Simulation summary

Crystal & System & Functional & Remark & Result \\
\hline
wurtzite Al₀.₇₅Sc₀.₂₅N doped with 16.7% Ga on the cation sites & film orientation (0001), -2% biaxial strain, Al₂₈Sc₁₂Ga₈N₄₈ simulation cell, one quasi-random structure & LDA & the same calculation in r2SCAN+rVV10 missed its lab check & electromechanical coupling factor kt² 7.6 % \\
bare Si(001)-2×1 & band of the P-H stretch of PH2 bonded to Si (2 modes per cell) at the reacting site after the step PH3(g) → PH2* + H* (at the two atoms of one dimer (bare Si and bare Ge)), computational cell 2.4 nm² in area & PBEsol & the product may have lower forms & mean bond distance of the stretching bonds 1.441 Å \\
the reaction NH2N* → NH2* + N* on Rh(211) & - & harmonic transition-state theory on optB88-vdW//rev-vdW-DF2 & the same calculation in rev-vdW-DF2 missed its lab check on barriers & log10 k_fwd (s⁻¹) at 200 °C 8.3; log10 k_fwd (s⁻¹) at 300 °C 9.0; log10 k_fwd (s⁻¹) at 400 °C 9.4; lg(k_rev/s⁻¹) at 300 °C, site-normalised, unit coverages -5.0 \\
Sn in place of one Co atom in the top plane of the ferromagnetic Co(0001) surface & - & rev-vdW-DF2 & this method missed its lab check on pure metals & substitution energy (Sn taken from solid α-Sn, Co returned to ferromagnetic solid Co) -1.29 eV; energy of segregation from the corresponding site 4.0 Å deep to this site (negative if favorable) -2.09 eV \\
cubic perovskite O₃SrTi & interstitial H atom, chemical potentials referenced to the elemental phases & rev-vdW-DF2 with HSE06 band edges & a lower state may be missing; not checked against measurements & defect formation energy with EF halfway between the VBM and CBM -0.27 eV; equilibrium charge state for a mid-gap Fermi level 1 e \\
gaseous MoOCl3 & name: trichlorooxomolybdenum & binary-encounter-Bethe (BEB) theory on Hartree-Fock orbitals with an ωB97M-V threshold & not checked against measurements; Hartree-Fock's electronic state may differ from DFT's & maximum of the total ionization cross section σ_ion(E) for electron collisions 13.4 Å²; energy of the electron-impact ionisation cross-section maximum 78 eV \\
hexagonal Laves phase Be₂Re & single-crystalline, specularity parameter p = 0, average over crystal orientations & PBEsol + a Boltzmann size-effect model & not checked against measurements; its bulk resistivity comes from a calculation that missed its lab check & film resistivity ρ at t = 5 nm, T = 295 K 24.7 μΩ cm; film resistivity ρ at t = 10 nm, T = 295 K 19.8 μΩ cm; film resistivity ρ at t = 20 nm, T = 295 K 17.3 μΩ cm; film resistivity ρ at t = 50 nm, T = 295 K 15.9 μΩ cm \\
an O vacancy with added NH near the interface of amorphous Al2O3 on amorphous InGaZnO4 & 6.4 Å into the amorphous InGaZnO4 from interface 1 & HISS & one site in one model; the defect moves or rebonds away from this site; a lower structure may be missing; the passivant doesn't stay bonded at the defect; includes a wider rearrangement of the stack; not checked against measurements & passivation reaction energy (negative if exothermic) exchanging atoms with N₂ molecules and H₂ molecules, Fermi level at mid-gap of amorphous InGaZnO₄ 0.15 eV; NH₃ passivation energy with H₂ as by-product, negative when exothermic, Fermi level mid-gap in amorphous InGaZnO₄ 1.37 eV \\
amorphous HfO₂ film surface with an areal OH density of 6.7/nm² & reaction Hf(NMe2)4 → HfC8H24N4(H)* (in which the surface's O-H bond parts, with what it took from the surface in brackets; Hf(NMe2)4 = tetrakis(dimethylamido)hafnium) at a full inhibitor layer of aniline (bound by aniline + OH* → C6H6N* + H2O; 4.2 per nm²), 1.19 nm² of surface per supercell & ωB97M-V//r2SCAN+rVV10 & not checked against measurements; a product has no bond to the surface, and might desorb; one patch of a glass that a learned potential made & reaction energy with the products still adsorbed, referenced to the separated reactants -0.56 eV \\
gas-phase reaction GeH3(NMe2) → GeH4 + MeN=CH2 & - & transition-state theory on r2SCAN-D4//PBE0-D3(BJ) & not checked against measurements & log10 k∞ (s⁻¹) at 200 °C -21.0; log10 k∞ (s⁻¹) at 300 °C -15.0; log10 k∞ (s⁻¹) at 400 °C -10.8 \\
pair of neutral Sr atoms in vacuum & lowest-energy electronic state found & scalar-relativistic r2SCAN & - & highest occupied molecular orbital (HOMO) energy at r = 0.3 Å -4.01 eV; highest occupied molecular orbital (HOMO) energy at r = 0.35 Å -6.21 eV; highest occupied molecular orbital (HOMO) energy at r = 0.4 Å -5.73 eV; highest occupied molecular orbital (HOMO) energy at r = 0.45 Å -5.23 eV; highest occupied molecular orbital (HOMO) energy at r = 0.5 Å -3.92 eV; highest occupied molecular orbital (HOMO) energy at r = 0.6 Å -3.54 eV \\
the gas-phase ion-pair formation e⁻ + TaCl4(SMe) → TaCl4⁺ + SMe⁻ + e⁻ & - & PBE0-D3(BJ)//ωB97X-D3(BJ) & not checked against measurements & thermodynamic threshold energy at 0 K 8.18 eV \\
the reaction SiCl3CH2CHCH2* → SiCl2CH2CHCH2* + Cl* on Ni/Si-terminated NiSi(111) & - & r2SCAN+rVV10//rev-vdW-DF2 & not checked against measurements & energy change of the surface reaction, each species adsorbed on its own -1.30 eV \\
dissociation of gaseous PN into P and N atoms & parent molecule: phosphorus mononitride & B2GP-PLYP-D3(BJ)//ωB97X-D3(BJ) & not checked against measurements & BDE at 0 K 6.14 eV \\
CH₂C adspecies on the Si termination of tetragonal WSi₂(112) & - & rev-vdW-DF2 & the surface itself rearranges & shortest C–Si bond length between adsorbate and surface 1.86 Å; shortest C–W bond length between adsorbate and surface 2.26 Å; d(C–C) in the adsorbate 1.42 Å; longest carbon-hydrogen bond length in the adsorbate 1.10 Å \\
charge-compensated Ni-doped tetragonal HfO₂ (P42/nmc) with Ni on 6.25% of cation sites and vacancies on 3.12% of O sites & zero stress, one Hf₃₀Ni₂O₆₂ special quasirandom structure (SQS) & r2SCAN+rVV10 & not checked against measurements; the tetragonal cell is distorted, and is tetragonal only on average & ε∞ (mean) 4.72 \\
MoO₂(C₂H₄)I/Mo(110) & - & RPBE//rev-vdW-DF2 & the same calculation in rev-vdW-DF2 missed its lab check & formation energy w.r.t. Mo(s) + CH₄(g) + HI(g) + H₂O(g) + H₂(g) -1.16 eV \\
α-cristobalite SiO₂(101) slab terminated by 4.9 single Si–OH groups per nm² of surface & etch step (*O)3SiF + CHF3(g) → (*O)2SiF2 + *OCHF2 (CHF3 breaking the Si-O back bond), simulation box with 1.63 nm² in-plane area & HSE06-D3(BJ)//r2SCAN+rVV10 with a CCSD(T) cluster correction & not checked against measurements & energy of adsorption before reaction (negative = favourable) -0.30 eV; energy change on forming the product from the separated reactants 0.43 eV \\
NMe3 adsorbed on W(110), with half a layer of O in threefold hollows (2×1) & molecularly adsorbed at 0.88 per nm² & vdW-DF2 & not checked against measurements & adsorption energy (negative if bound) -0.74 eV \\
gaseous SF4Br & name: bromotetrafluorosulfur & r2SCAN-D4//ωB97X-D3(BJ) & not checked against measurements & anion vertical electron detachment energy (VEDE) 4.38 eV \\
LaAlO₃ (amorphous) & reaction La-O + HF → La-F + H-O of one molecule with one La-O bond, at one 2.53 Å bond picked for a low transition state, with the attacked La bonded to 6 O, and the leaving O to 1 Al and 3 La at angles of 96°, 98° and 174° to the bond, in the product & r2SCAN+rVV10 & a learned potential made the glass; other bonds change too; the molecule falls apart with no barrier; the attacked bond doesn't fully break & atoms-in-molecules (AIM) charge on the La undergoing attack 2.16 e; Bader charge of the leaving oxygen -1.47 e; Bader charge of the fluorine from the molecule -0.83 e; Bader effective charge of the H atom that undergoes transfer 0.65 e \\
surface dissociation step CH₃NH₂* + * → CH₂NH₂* + H* on Co/Si-terminated CoSi₂(110) & - & r2SCAN+rVV10//rev-vdW-DF2 & not checked against measurements & energy change of the surface reaction, each species adsorbed on its own -0.07 eV \\
pristine copper (111) substrate & Hf atom (bonded to 4 O, and to 2 Cu of the surface) of intact adsorbed Hf(OMe)4, adsorbed at a surface density of 1.14 × 10¹⁴ per cm² & PBEsol ΔSCF on r2SCAN+rVV10 geometries & its lab check passed, but had no case like this; its calibration, in a metal, may not carry over; less sure for a transition metal in a compound & Fermi-referenced Hf 4f7/2 XPS binding energy calibrated to a single measured peak 15.55 eV \\
adsorbed CH₃Cl on Al/Rh-terminated RhAl(110) & - & detailed balance with unit sticking on optB88-vdW//rev-vdW-DF2 & the same calculation in rev-vdW-DF2 missed its lab check on binding energies & log10 of the rate constant for desorption in s⁻¹ at 200 °C 10.5; log10 of the rate constant for desorption in s⁻¹ at 300 °C 11.2; log10 of the rate constant for desorption in s⁻¹ at 400 °C 11.6 \\
C on S's site beside C on S's site in the same plane in free-standing monolayer 2H-MoS2 & - & HSE06 & such values missed their lab check & (1+/0) level relative to the valence band maximum -0.13 eV; (1+/0) level's depth below the conduction band minimum 2.36 eV; CTL (+1/0) w.r.t. vacuum -6.51 eV; (0/1−) level relative to the valence band maximum 1.50 eV; (0/1−) level's depth below the conduction band minimum 0.72 eV; CTL (0/-1) w.r.t. vacuum -4.87 eV \\
an intermediate of the gas-phase reaction Ru(C2H5)Cp(CO)2 + Si(NH2)4 → Ru(NH2)Cp(CO)2 + Si(NH2)3(CH2CH3) & singlet, with both the old and the new bonds, off the path; second reactant: a molecular model of an amino group; surface modeled: silicon nitride & ωB97X-D3(BJ) & - & Ru–C separation for the bond that undergoes scission in the reaction 2.49 Å; MBO(Ru–C) for the bond broken during the reaction 0.24; Si–N separation for the bond that undergoes scission in the reaction 1.84 Å; MBO(Si–N) for the bond broken during the reaction 0.88; distance between the Ru and N atoms that become bonded in the reaction 2.15 Å; Ru-N Mayer bond order (bond formed by the reaction) 0.46 \\
wurtzite Al₀.₇₅Sc₀.₂₅N doped with 16.7% Y on the cation sites & film orientation (0001), -2% biaxial strain, Al₂₈Sc₁₂Y₈N₄₈ simulation cell, one quasi-random structure & r2SCAN+rVV10 & not checked against measurements & unit-cell parameter a 3.284 Å; cell parameter c 5.188 Å \\
N vacancy in a stack of monoclinic HfO2(010) between TiN(001) electrodes with 3.7 more O per nm² & electrode site coordinated to 6 Ti, 4.2 Å in from interface 1, density per area 9.4×10¹³ cm⁻² & HSE06 & one site in one model; includes a wider rearrangement of the stack; not checked against measurements & E_form (EF = electrode Fermi level, μ referenced to molecular N₂) 2.45 eV \\
amorphous In-Ga-Zn oxide (In:Ga:Zn = 3:2:1) & In atom (neighbours O at 2.09, 2.09, 2.12, 2.20 and 2.47 Å; nearest metal Ga at 3.07 Å; 2.7 Å from the defect) at an O vacancy (charge +1; the missing O was bonded to 3 In and 1 Ga; nearest metals In at 1.6 Å, Ga at 2.0 Å, In at 2.5 Å, In at 2.7 Å and Zn at 3.3 Å) & r2SCAN & a learned potential made the glass; it may ionize in a larger cell; this form is never the stable one in HSE06 & integrated s spin density within the atom's PAW sphere 0.007 electrons; on-site p spin magnetisation within the PAW radius 0.000 electrons; atomic d spin population ρd within the PAW radius 0.000 electrons \\
gas-phase dissociative electron attachment e⁻ + SiMe3(NCO) → SiMe3 + NCO⁻ & - & r2SCAN-D4//ωB97X-D3(BJ) & not checked against measurements & thermodynamic threshold energy at 0 K 1.79 eV \\
alpha-AlF₃ & interstitial Cl atom, best-case growth conditions for incorporation, μ_Cl = -1.2 eV with the elemental standard state as zero & r2SCAN with HSE06 band edges & a lower state may be missing; an unsure finite-size correction; not checked against measurements & formation energy at the VBM for charge state +2 1.23 eV \\
gaseous Mo(NtBu)F & name: (tert-butylimido)fluoromolybdenum & B2GP-PLYP-D3(BJ)//ωB97X-D3(BJ) & not checked against measurements; spin-contaminated & vertical ionization potential 8.00 eV; adiabatic ionization energy (AIE) 7.51 eV; vertical electron affinity (VEA) 1.07 eV; adiabatic electron affinity 1.17 eV; anion vertical electron detachment energy (VEDE) 1.21 eV \\